Calculated properties

| compound | space group | case | theory | remark | result |
|---|---|---|---|---|---|
| TaNbC2 | R-3m | - | r²SCAN | - | DOS within ~0.2 eV of EF 0.322 states/eV per atom; mean carrier speed at the Fermi energy 7.857 10⁵ m/s |
| HfSnSe4 | P2/m | on the lattice of HfPtSe4 | PBE+D3(BJ) | - | DOS within ~0.2 eV of EF 0.125 states/eV per atom |
| LiAgAuSn | F-43m | - | r²SCAN+D3(BJ) | - | DOS within ~0.2 eV of EF 0.220 states/eV per atom |
| Si2GeSn | R3m | +4.5% shear strain between [11-20] and [0001] | PBE | - | DOS within ~0.2 eV of EF 0.071 states/eV per atom; E(ε) − E(0) 5.865 meV per atom; σ_shear 1.662 GPa |
| CuS2 | Pnnm | +1.5% axial strain in the [100] direction | PBEsol | - | DOS within ~0.2 eV of EF 0.442 states/eV per atom |
| ordered CoNiAs1.5P0.5 | Pmm2 | at 15 gigapascals | PBEsol | - | DOS within ~0.2 eV of EF 0.553 states/eV per atom |
| NiFe2 | I4/mmm | - | WC | - | DOS within ~0.2 eV of EF 0.806 states/eV per atom; mean carrier speed at the Fermi energy 3.546 10⁵ m/s; DOS spin polarization near EF -6.49 %; maximum spin magnetic moment on a single atom 2.378 Bohr magnetons |
| Pd2LaGe2 | I4/mmm | -3% axial strain in the [001] direction | revTPSS | - | DOS within ~0.2 eV of EF 0.504 states/eV per atom |
| Ge2SbGaTe5 | P3m1 | +1.5% biaxial strain in the (0001) plane | rev-vdW-DF2 | doubtful | DOS within ~0.2 eV of EF 0.268 states/eV per atom |
| NiCo4Mn5 | P4/mmm | - | PBE | - | DOS within ~0.2 eV of EF 0.797 states/eV per atom; DOS spin polarization near EF 67.07 %; maximum spin magnetic moment on a single atom 3.135 Bohr magnetons |
| Al2CuNi | P4/mmm | (001) plane strained biaxially by +2.4% | r²SCAN | - | DOS within ~0.2 eV of EF 0.244 states/eV per atom; mean carrier speed at the Fermi energy 9.105 10⁵ m/s |
| ReSTe | - | two-dimensional (2D) nanosheet, in the unit cell of NbSTe | WC | - | DOS within ~0.2 eV of EF 0.903 states/eV per atom |
| InAu2 | P63/mmc | - | LAK | - | DOS within ~0.2 eV of EF 0.237 states/eV per atom |
| ZrCdO2Se | P4/mmm | - | PBE | - | DOS within ~0.2 eV of EF 0.224 states/eV per atom |
| NbSTe | - | two-dimensional (2D) nanosheet, in the unit cell of PtSTe | r²SCAN | - | DOS within ~0.2 eV of EF 1.175 states/eV per atom |
| B20 CrSi | - | (001) plane strained biaxially by +1% | PBEsol | - | DOS within ~0.2 eV of EF 1.077 states/eV per atom; E(ε) − E(0) 3.135 meV per atom; mean biaxial stress (tension positive) 4.410 GPa |